Calculated properties

| crystal | space group | system | theory | remark | result |
|---|---|---|---|---|---|
| reaction Mo(PF₃)₆(gas) + 4 SiH₃Cl(gas) ⟶ MoSi₂(solid) + 6 PF₃(gas) + 2 SiCl₂(gas) + 6 H₂(gas) | - | - | optB88-vdW//rev-vdW-DF2 | this method missed its lab check, putting depositions too far uphill | reaction free energy with each gas at 1 bar (200 °C) -2.42 eV; reaction free energy with each gas at 1 bar (300 °C) -3.70 eV; reaction free energy with each gas at 1 bar (400 °C) -4.97 eV |
| adsorbate-free Si(100) reconstructed p(2×2) with buckled dimers | - | reaction Ti(NMe2)4 → Ti(NMe2)3* + NMe2* (dissociative adsorption), surface cell area 1.18 nm² | rev-vdW-DF2//r²SCAN+rVV10 | r2SCAN+rVV10 missed its lab check on barriers; a lower path may exist; crowded by its periodic images | activation barrier (from the adsorbed state) 0.31 eV |
| elementary step N₂H₄* → NH₂NH* + H* on the Ru(0001) surface precovered by 1.9 chd nm⁻² | - | 1.59 nm² cell, chd: 1,3-cyclohexadiene | harmonic transition-state theory on optB88-vdW//rev-vdW-DF2 | the same calculation in rev-vdW-DF2 missed its lab check on clean surfaces' barriers; any barrier to entering the layer is left out | log10 of the reaction probability per collision from the gas (300 °C, if the layer doesn't block it) 0.0 |
| S-covered Cu(100) at a coverage of 3.9 S atoms/nm², starting from the clean surface | - | surface unit cell of 1.01 nm² | r²SCAN+rVV10 | - | mean Bader charge before the modification (surface Cu bonded to 1 S of the added atoms) -0.02 e; mean Bader charge after the modification (surface Cu bonded to 1 S of the added atoms) 0.16 e; mean length of the intact back bonds to Cu before the modification (surface Cu bonded to 1 S of the added atoms) 2.499 Å; mean length of the intact back bonds to Cu after the modification (surface Cu bonded to 1 S of the added atoms) 2.518 Å |
| an extra Ru atom in amorphous SrTiO3 | - | charge +1, Fermi level at mid-gap, mean over cells' lowest sites | r2SCAN | not checked against measurements; a learned potential made the glass | solution energy (against bulk Ru) 1.90 eV; solution energy (against a free Ru atom) -4.37 eV |
| amorphous mixed oxide of indium, gallium and zinc in the atomic proportions 10:1:1 | - | In atom (bonded to 6 O; 3.75 Å from the defect) at an O vacancy (charge +2; the missing O was bonded to 3 In and 1 Zn; nearest metals In at 2.0 Å, Zn at 2.2 Å, In at 2.2 Å, In at 2.9 Å and Zn at 3.1 Å) | LAK on r²SCAN geometries | such values missed their lab check, which had only other elements; a learned potential made the glass; includes a lasting rearrangement of the glass | quadrupole coupling C_Q of ¹¹⁵In -421 MHz |
| amorphous mixed oxide of indium, gallium and zinc in the atomic proportions 1:2:1 | - | O atom (bonded to 1 In, 1 Ga and 1 Zn; 3.30 Å from the defect) at an O vacancy (charge +2; the missing O was bonded to 1 In, 1 Ga and 1 Zn; nearest metals Zn at 2.5 Å, In at 2.8 Å, Ga at 2.9 Å, Ga at 3.2 Å and Zn at 3.3 Å) | r2SCAN | not checked against measurements; a learned potential made the glass; without the cell's charged background, about 0.2 eV higher per unit of positive charge; with the core hole its sign may differ | initial-state O 1s binding-energy shift (relative to its element's mean in the defect-free film) 0.07 eV; initial-state O 1s binding-energy shift (relative to the same atom without the defect) 0.13 eV |
| non-crystalline In-Ga oxide of metal composition In:Ga = 1:1 | - | O atom (neighbours Ga at 1.91 Å (which has 5 O), Ga at 1.93 Å (5 O), In at 2.31 Å (5 O), In at 2.50 Å (6 O); 2.71 Å from the defect) at interstitial H (charge -1; as H on metal; nearest metals In at 1.8 Å, In at 2.1 Å, Ga at 2.7 Å, In at 3.2 Å and Ga at 3.4 Å) | LAK ΔSCF on r²SCAN geometries | not checked against measurements; a learned potential made the glass; usually not the lowest form at this charge; includes a lasting rearrangement of the glass; without the cell's charged background, about 0.2 eV higher per unit of positive charge | core-level O 1s binding-energy shift (relative to its element's mean in the defect-free film) -0.07 eV |
| amorphous SiO2 with 4.1 Si-CH3 per nm² | - | C atom (bonded to 3 H and C; one of 4 alike) of intact adsorbed Hf(OEt)4, coverage 0.34 per nm² | r²SCAN ΔSCF on r²SCAN+rVV10 geometries | not checked against measurements; one small patch, and a learned potential made the glass | core-level C 1s binding-energy shift (relative to C bonded to 3 H and C in gaseous Hf(OEt)4) -0.96 eV; initial-state part of the C 1s shift (relative to C bonded to 3 H and C in gaseous Hf(OEt)4) -0.21 eV; final-state (screening) part of the C 1s shift (relative to C bonded to 3 H and C in gaseous Hf(OEt)4) -0.75 eV |
| a single Mn adatom on Au(111) under 1.5% of biaxial compression | - | - | r²SCAN+rVV10 | - | energy change on exchange with a surface atom -0.527 eV |
| TiCl4 adsorbed on Al-terminated γ-TiAl(110) precovered with 6.6 C2H5 per nm² | - | 1.37 nm² cell | rev-vdW-DF2 | the surface itself rearranges; the program warned about an electronic state; an adsorbed state may be short-lived; may include a further rebuilding of the surface | longest Ti-Cl bond length within the adsorbate 2.21 Å |
| N on O's site near the interface of SiO2 on the polar faces of GaN | - | 6.0 Å into the amorphous SiO2 from interface 2, the N face, (000-1), of GaN against SiO2, at a site bonded to 2 Si | HSE06 | one site in one model; a metastable level; includes a wider rearrangement of the stack; not converged with the cell's size; this method missed its lab check; includes rebonding | mass-weighted displacement ΔQ between the charge states (+2/+1) 15.4 amu^½ Å |
| reaction Al(N(CH₃)₂)2(Cp)* → Al(N(CH₃)₂)2* + (Cp)* on Al-terminated NiAl(100) | - | - | r²SCAN+rVV10//rev-vdW-DF2 | the same calculation in rev-vdW-DF2 missed its lab check; an adsorbate's ring lies on the surface, and has nearly left its metal | activation barrier from the adsorbed reactant 1.20 eV |
| Ge-doped cubic BN (F-43m) with 6.25% of the B sites substituted (5.3×10²¹ cm⁻³) | - | periodic dopants in charge state q = 0, undoped lattice parameters from r2SCAN, w/o SOC | TASK on r²SCAN geometries | the same calculation in HSE06 missed its lab check | optical effective mass (undoped host with as many electrons in rigid bands) 0.456 m_e; unscreened plasma energy (undoped host with as many electrons in rigid bands) 4.01 eV |
| Cl-doped amorphous Ga-Zn-O (one Cl_O, Ga:Zn = 2:1) | - | at the oxygen site bound to gallium at 1.82 and 1.84 Å and to zinc at 1.95 Å before defect formation | HISS | a learned potential made the glass; not checked against measurements; one site in one model | Fermi level, counted upwards from the conduction band minimum, at which the ion takes two electrons and parts into a neutral O vacancy and a distant ion (charge +1) -0.23 eV |
| aqueous [CuF3(H2O)3] | - | octahedral, triplet | ωB97M-V/SMD//B3LYP-D4 with no outer waters | - | HOMO energy -11.883 eV; LUMO energy (may be a diffuse state) -2.628 eV; continuum solvation energy -164.5 kJ/mol; dipole moment 11.04 D |
| trigonal Ni₂Al₃ | P3̄m1 | nickel-site germanium, Δμ_i ≤ 0 and vacancy E_f ≥ 0 as the only bounds on the rich limits, no limits from other compounds | RPBE on r²SCAN geometries | not checked against measurements | solution energy (Ni-rich, Ge from bulk Ge) 2.00 eV; solution energy (Al-rich, Ge from bulk Ge) 0.52 eV |
| tetragonal ordered Mg₀.₅Zn₀.₅Se | P4̄m2 | selenium-site fluorine, atomically ordered alloy, growth limit most favourable to defect formation, fluorine and selenium chemical potentials of -5.17 and -1.66 eV, respectively, measured from the elements | r²SCAN+rVV10 with HSE06 band edges | not checked against measurements | formation energy with Fermi level at valence band top (charge +1) -0.28 eV; formation energy with Fermi level at valence band top (charge -1) 4.51 eV; formation energy with Fermi level in mid gap 1.19 eV |
| bare Mo(110) | - | band of the Si-H stretch of SiH bonded to three Mo (one mode per cell) at the reacting site before the step SiH3* → SiH2* + H* (earlier: SiH4 dissociates at its bond to H), 1.1 nm² cell | r²SCAN+rVV10 | such values missed their lab check in r2SCAN+rVV10 | harmonic wavenumber 2198 cm-1; anharmonic wavenumber (Morse estimate) 2116 cm-1; harmonic wavenumber with D in place of H 1582 cm-1 |
| GaP (F-43m) with Te on 3.12% of the P sites (7.7×10²⁰ cm⁻³) | - | periodic array of neutral dopants, at the undoped r2SCAN lattice, no spin-orbit coupling | LAK on r²SCAN geometries | not checked against measurements | number of free electrons per dopant 1 |
| alpha-wolfram | - | substitutional platinum dopant next to a vacancy, in the lowest-energy configuration along its migration path | r2SCAN | the same calculation in PBEsol missed its lab check | lowest principal value of the elastic dipole (positive if it expands the crystal) -15.6 eV; middle principal value of the elastic dipole (positive if it expands the crystal) -12.3 eV; highest principal value of the elastic dipole (positive if it expands the crystal) -12.3 eV |
| the gas-phase dissociative ionization e⁻ + Me2S → SMe⁺ (rearranged) + CH3 + 2 e⁻ | - | parent molecule: dimethyl sulfide | r²SCAN-D4//ωB97X-D3(BJ) | not checked against measurements | thermochemical threshold energy at 0 K 10.83 eV |
| pre-reaction complex of the gas-phase abstraction Sc(N(CH₃)₂)3 + CH₃ → Sc(CH₃NCH₂)(N(CH₃)₂)2 + CH₄ | - | spin doublet | ωB97X-D3(BJ) | - | entropy at 298 K and 1 bar relative to the separated reactants -131.7 J/(mol K); Sc-C distance (additional bond between the two reactants) 2.23 Å; Sc-C Mayer bond order (additional bond between the two reactants) 0.97; total Hirshfeld charge on the first reactant's atoms 0.31 e; net spin population on the first reactant's atoms 1.00 |
| HBr adsorbed on fluorinated MgO(111) with 13.1 bridging F per nm² | - | molecular adsorption, coverage 1.09 nm⁻² | HSE06-D3//r²SCAN+rVV10 | not checked against measurements | adsorption energy (negative if bound) -0.22 eV |